Simulation summary

the reaction CH3C* → CH3* + C* on Mo/Si-terminated tetragonal MoSi2(110) was studied in harmonic transition-state theory on optB88-vdW//rev-vdW-DF2 (remark: the same calculation in rev-vdW-DF2 missed its lab check on barriers), where its log10 of the forward rate constant in s⁻¹ (200 °C) equals -6.2, its log10 of the forward rate constant in s⁻¹ (300 °C) equals -2.9, its log10 of the forward rate constant in s⁻¹ (400 °C) equals -0.5 and its log10 of the backward rate constant in s⁻¹ (300 °C, per site at unit coverages) equals 4.9. Within rev-vdW-DF2//r2SCAN+rVV10, the removal of one surface atom as NO(g) on O-substituted ZrN(100) (7.2 N per nm² replaced, starting from the bare surface) (0.84 nm² cell) (remark: not checked against measurements; an upper bound) is found to have a removal energy (at the easiest site found, with any ligands taken from the surface) of 9.26 eV. Within optB88-vdW//rev-vdW-DF2, the reaction CHNH* → CNH* + H* on Al-terminated D023-ZrAl3(110) (remark: the same calculation in rev-vdW-DF2 missed its lab check; a much lower path may exist) is found to have an activation barrier from the adsorbed reactant of 1.44 eV. the reaction Mo(CH2CHCH2)Cp(CO)2* → Mo(CH2CHCH2)Cp(CO)* + CO* on Mo(110) precovered with 9.1 CO per nm² (1.75 nm² cell) was studied in RPBE//rev-vdW-DF2 (remark: any barrier to entering the layer is left out), where its energy of the transition state relative to the gas-phase reactant equals 3.00 eV. Within rev-vdW-DF2 on r2SCAN+rVV10 geometries, single H atom on free-standing 1L h-BN with a 5-7-7-5 Stone–Wales defect (the relaxed defect's two sides differ, and one is called the upper, at the transition state for passing through) (remark: the atom heals the defect) is found to have a net spin moment of 1 μB. Al on Y's site next to Zr on Y's site in cubic Y2O3 (Ia-3) (charge 0, spin 1/2, on the Y site with 6 O at a mean 2.28 Å and the Y site with 6 O at a mean 2.28 Å, about C1 symmetry, nucleus: Y with 6 O at 2.22 to 2.46 Å, 3.79 Å from the atom with the most spin) was studied in PBEsol on HSE06 geometries (remark: hardly checked against measurements for such a metal; the orbital term is left out, and may be large; the isotropic part lacks core polarization), where its isotropic ⁸⁹Y hyperfine coupling a equals -44.7 MHz and its axial ⁸⁹Y hyperfine coupling b (A∥ = a + 2b) equals -3.75 MHz. An F atom (bonded to 2 Ti of the surface) of reacted HF (split into F (on Ti) and H (on O)) on hydroxylated anatase TiO2(001), with 4.7 terminal OH per nm² (coverage 0.78 per nm²) was studied in HSE06 ΔSCF on r2SCAN+rVV10 geometries (remark: its lab check passed, but had no case like this; the real surface's full reconstruction is left out; other products may be lower), where its core-level F 1s binding energy (from the vacuum level of the adsorbate-free surface, calibrated to one measured line) equals 689.23 eV. Within r2SCAN+rVV10, the band of the O-H stretch of hydrogen-bonded OH bonded to Mo (one mode per cell) at the reacting site after the step O-MoCl3(OH)* + H2O → O-MoCl2(OH)2* + HCl (earlier: MoCl5 binds at O-H and loses Cl as HCl, then H2O replaces the grafted group's Cl with OH, releasing HCl) on α-cristobalite SiO2(101) with a single-silanol density of 4.9 nm⁻² (1.6 nm² cell) (remark: such values missed their lab check in r2SCAN+rVV10; the product may have lower forms) is found to have a harmonic wavenumber of 3157 cm-1 and a harmonic wavenumber with D in place of H of 2301 cm-1. A Si atom (bonded to 3 C at 1.99 to 2.00 Å; 0.0 Å from the defect's centre; at the interface) at a Si dangling bond (backed by three C) (charge -1; at the interface) in a stack of heterostructure of SiO2 on 4H-SiC with (1-100) substrate orientation was studied in r2SCAN ΔSCF on HSE06 geometries (remark: atoms' shifts narrowly missed their lab check; one small model of the interface; the frozen core made Si's shifts 12% too large in test molecules), where its core-level Si 2p binding-energy shift (relative to the same atom without the defect) equals -2.14 eV. The reaction O-Zr(C5H5)(NMe2)2* + H2O → O-Zr(C5H5)(NMe2)(OH)* + HNMe2 (co-reactant's ligand exchange; following O-H* + ZrCp(NMe2)3 → O-Zr(C5H5)(NMe2)2* + HNMe2; the grafted Zr is bonded to two O of the surface) on a-InGaZnO4 with 6.9 OH/nm² (1.16 nm² cell) was studied in HSE06-D3(BJ)//r2SCAN+rVV10 (remark: r2SCAN+rVV10 missed its lab check on barriers; a higher saddle may lie on the way; a lower path may exist; one patch of a glass that a learned potential made; the path ends above the lowest product, and the step's own rise may be far lower; the saddle may be that of another motion), where its overall barrier (largest rise from any state to a later one, desorption included) equals 1.64 eV. Within DFT (r2SCAN), an O atom (bonded to 2 Ga and 1 Zn; 2.69 Å from the defect) at an O vacancy holding one H (charge -1; as H on metal; the missing O was bonded to 2 Ga and 1 Zn; nearest metals Ga at 1.6 Å, Ga at 1.6 Å, Zn at 2.3 Å, Ga at 2.9 Å and Ga at 3.1 Å) in Ga-Zn-O in the amorphous phase (Ga:Zn at. ratio 5:1) (remark: not checked against measurements; a learned potential made the glass; metals trap two of the electrons; without the cell's charged background, about 0.2 eV higher per unit of positive charge; with the core hole its sign may differ) is found to have an initial-state O 1s binding-energy shift (relative to its element's mean in the defect-free film) of -0.38 eV and an initial-state O 1s binding-energy shift (relative to the same atom without the defect) of -0.27 eV. Within r2SCAN with HSE06 band edges, rhenium substituting for beryllium (Re_Be) in wurtzite beryllium oxide (in the growth that favours it most, with chemical potentials relative to the elements of 0 eV for Re and -3.48 eV for Be) (remark: an unsure finite-size correction; not checked against measurements) is found to have a formation energy with Fermi level at valence band top (charge -5) of 48.20 eV. gaseous Mo(CO)5(CNMe) (name: pentacarbonyl(methyl isocyanide)molybdenum) was studied in binary-encounter-Bethe (BEB) theory on G0W0 levels//ωB97X-D3(BJ) (remark: not checked against measurements), where its total electron-impact ionization cross section at 8 eV equals 0.239 Å², its total electron-impact ionization cross section at 10 eV equals 1.45 Å², its total electron-impact ionization cross section at 12 eV equals 2.55 Å², its total electron-impact ionization cross section at 15 eV equals 4.42 Å², its total electron-impact ionization cross section at 20 eV equals 9.87 Å² and its total electron-impact ionization cross section at 30 eV equals 18.5 Å². Within DFT (r2SCAN), vacancy-mediated potassium diffusion in hexagonal tungsten carbide (No. 187) (on W's site, paired with a vacancy of W) (remark: this method missed its lab check; may not be converged with the cell's size) is found to have an activation energy of diffusion at a fixed vacancy concentration of 1.96 eV. Within r2SCAN+rVV10, a Na adatom on Pd(100) (remark: this method missed its lab check on barriers; the slab's magnetism may be an artefact) is found to have a hopping diffusion barrier in the easiest direction of 0.147 eV. Zr on Sc's site next to interstitial H in cubic Sc2O3 (Ia-3) (in its lowest form at each charge) was studied in hybrid DFT (HSE06) (remark: the pair may not be bound; not checked against measurements), where its lowest principal value of the elastic dipole (positive if it expands the crystal) (charge +2, Fermi level at the valence band top) equals 3.5 eV, its middle principal value of the elastic dipole (positive if it expands the crystal) (charge +2, Fermi level at the valence band top) equals 5.7 eV and its highest principal value of the elastic dipole (positive if it expands the crystal) (charge +2, Fermi level at the valence band top) equals 8.1 eV.